According to PET-OMat-S (machine-learned potential), Ru3NiGeSi3 in Pm has a lowest optical phonon at the zone centre (negative if imaginary) of 117.0 cm⁻¹.
According to Buckingham (force field), TiO₂ in P3₂21 (-0.8% (0001) biaxial strain) has a lowest optical phonon at the zone centre (negative if imaginary) of 53.82 cm⁻¹.
At the SevenNet-0 (machine-learned potential) level, Ti2CuAl in P3m1 shows a lowest optical phonon at the zone centre (negative if imaginary) of 65.07 cm⁻¹.
At the MACE-MPA-0+D3(BJ) (machine-learned potential) level, 1T-HfSe₂ ((0001) plane strained biaxially by +3%, remaining dimensions unchanged) shows a lowest optical phonon at the zone centre (negative if imaginary) of 108.1 cm⁻¹.
At the PET-OMAD-S+D3(BJ) (machine-learned potential) level, Cs2SnI6 in Fm-3m (-1% uniaxial strain along [001]) shows a lowest optical phonon at the zone centre (negative if imaginary) of 12.97 cm⁻¹.
According to PBE, hcp Co in P6₃/mmc (+0.8% (0001) biaxial strain) has a lowest optical phonon at the zone centre (negative if imaginary) of 150.1 cm⁻¹.
According to LDA, ordered Hf₀.₅Zr₀.₅O₂ in P4̄m2 (+0.75% (001) biaxial strain) has a lowest optical phonon at the zone centre (negative if imaginary) of 105.7 cm⁻¹.
According to MACE-MPA-0 (machine-learned potential), Ni₆Pt₃Fe₂Mn in Pmm2 has a lowest optical phonon at the zone centre (negative if imaginary) of 78.81 cm⁻¹.
According to optB88-vdW, GeSSe in P3m1 has a lowest optical phonon at the zone centre (negative if imaginary) of 138.5 cm⁻¹.
At the PBEsol level, LuLaO₃ in P3m1 (+1% strain applied along the [0001] axis) shows a lowest optical phonon at the zone centre (negative if imaginary) of 98.02 cm⁻¹, a mean electronic relative permittivity of 4.763, a long-wavelength refractive index (mean over directions) of 2.182 and a birefringence (extraordinary less ordinary index) of -0.038.
According to LDA, ordered AlSb₀.₅As₀.₅ in P4̄m2 has a lowest optical phonon at the zone centre (negative if imaginary) of 76.96 cm⁻¹.
At the r2SCAN level, Sn₃SeTe₂ in P3̄m1 shows a lowest optical phonon at the zone centre (negative if imaginary) of -49.52 cm⁻¹.
At the MACE-MPA-0 (machine-learned potential) level, Cd4SeTe3 in P3m1 (+2% biaxial strain in the (0001) plane) shows a lowest optical phonon at the zone centre (negative if imaginary) of 24.20 cm⁻¹.
At the MACE-MPA-0 (machine-learned potential) level, KBiAlTaO6 in P4mm shows a lowest optical phonon at the zone centre (negative if imaginary) of -71.23 cm⁻¹.
According to Stillinger-Weber (force field), a 2D slab of MoSSe (+4.8% in-plane biaxial strain) has a lowest optical phonon at the zone centre (negative if imaginary) of 121.5 cm⁻¹.
According to PBE, rutile SnO2 in P42/mnm (at 5 GPa) has a lowest optical phonon at the zone centre (negative if imaginary) of 89.82 cm⁻¹.
According to PBEsol, MgGeN₂ in R3̄m (-1% (0001) biaxial strain) has a lowest optical phonon at the zone centre (negative if imaginary) of 220.4 cm⁻¹, a mean electronic relative permittivity of 6.203, a long-wavelength refractive index (mean over directions) of 2.491 and a birefringence (extraordinary less ordinary index) of -0.181.
At the SevenNet-l3i5+D3(BJ) (machine-learned potential) level, Y6ScInN8 in C2/m shows a lowest optical phonon at the zone centre (negative if imaginary) of 97.78 cm⁻¹.
At the GFN1-xTB (tight binding) level, CGe₂Si₇ in R3m shows a lowest optical phonon at the zone centre (negative if imaginary) of 23.67 cm⁻¹.
Experimentally, Ga2S3 (γ, F-43m) has an electronic permittivity of 5.8 (298 K, infrared reflectivity). According to LDA, Ga₂S₃ in Imm2 has a lowest optical phonon at the zone centre (negative if imaginary) of 79.62 cm⁻¹, a mean electronic relative permittivity of 6.564 and a long-wavelength refractive index (mean over directions) of 2.562.
At the PET-MAD-S 1.6 (machine-learned potential) level, Ir₄TiTa in F4̄3m shows a lowest optical phonon at the zone centre (negative if imaginary) of -125.9 cm⁻¹.
According to SevenNet-l3i5 (machine-learned potential), HfCoB2 in I-4m2 (remark: doubtful: it relaxed to a cell whose proportions differ from the given one's by over 8%) has a lowest optical phonon at the zone centre (negative if imaginary) of 77.22 cm⁻¹.
According to PET-OMat-S (machine-learned potential), Nb₄Pb₃Ba₃S₁₆ in C2/m has a lowest optical phonon at the zone centre (negative if imaginary) of -39.94 cm⁻¹.
According to PBE, NbTaAl₂Pb₄O₁₂ in I4/mmm has a lowest optical phonon at the zone centre (negative if imaginary) of -69.21 cm⁻¹.